Calculated properties

* BaSc4Ru3Sb (space group P4/nmm): DFT-r2SCAN net magnetic moment 0.00 μB per atom
* SrY2Zr6N9 (space group #166): DFT-r2SCAN net magnetic moment 0.00 μB per atom
* Ag8In3 (space group #12): DFT-r2SCAN net magnetic moment 0.00 μB per atom
* SnSb (space group #63): r2SCAN+rVV10 net magnetic moment 0.00 μB per atom
* Lu2TaAlC2 (space group #194): DFT-r2SCAN net magnetic moment 0.00 μB per atom
* NaLi2Ti8Ga7Al2 (space group #63): r2SCAN+rVV10 net magnetic moment 0.00 μB per atom
* ZnGaAlO4 (space group Imma): DFT-HSE06 net magnetic moment 0.00 μB per atom
* Ti(CO3)2 (space group R-3): DFT-r2SCAN net magnetic moment 0.00 μB per atom
* MgSi2O5 (space group #46): DFT-r2SCAN net magnetic moment 0.00 μB per atom
* InNb3O6 (space group #189): r2SCAN+rVV10 net magnetic moment 0.00 μB per atom
* SrBe2As2 (space group #62): DFT-r2SCAN net magnetic moment 0.00 μB per atom
* Ta2BeSi2 (space group #127): DFT-r2SCAN net magnetic moment 0.00 μB per atom
* KBi2 (space group Cmcm): r2SCAN+rVV10 net magnetic moment 0.00 μB per atom
* TlAg16Al15Se24S8 (space group #1): r2SCANh net magnetic moment 0.00 μB per atom
* NbIr5Sn2 (space group I4/mmm): DFT-r2SCAN net magnetic moment 0.00 μB per atom
* Fe3Al13 (space group R3c): DFT-r2SCAN net magnetic moment 0.00 μB per atom
* Cd15PdTe15 (space group #7): DFT-r2SCAN net magnetic moment 0.00 μB per atom
* Mg4Fe8SiO4(SO4)7F8 (space group #1): r2SCAN+U net magnetic moment 0.00 μB per atom
* K2NaLa2V3O12 (space group #15): DFT-r2SCAN net magnetic moment 0.00 μB per atom
* CsTa14Nb4W16S4 (space group #123): DFT-r2SCAN net magnetic moment 0.00 μB per atom
* V3O7 (space group #139): DFT-r2SCAN (remark: the magnetic order is undecided) net magnetic moment 0.10 μB per atom
* TaVN (space group #129): DFT-r2SCAN net magnetic moment 0.00 μB per atom
* K2MnPt9Si5 (space group #5): DFT-PBEsol net magnetic moment 0.00 μB per atom
* La2MgTe3Se (space group #62): DFT-r2SCAN net magnetic moment 0.00 μB per atom
* Ca5Y2O8 (space group #12): DFT-r2SCAN net magnetic moment 0.00 μB per atom
* CsBeSiH5 (space group #12): DFT-r2SCAN net magnetic moment 0.00 μB per atom
* CsY30N30 (space group #69): r2SCAN+rVV10 net magnetic moment 0.00 μB per atom
* TlAlF6 (space group #148): r2SCAN+rVV10 net magnetic moment 0.00 μB per atom
* ThTaN3 (space group #62): DFT-PBEsol net magnetic moment 0.00 μB per atom
* orthorhombic MoB: DFT-r2SCAN net magnetic moment 0.00 μB per atom
* Cu3Mg8SbO12 (space group P-31m): DFT-r2SCAN net magnetic moment 0.00 μB per atom
* NaPaF6 (space group #84): r2SCAN+rVV10 net magnetic moment 0.00 μB per atom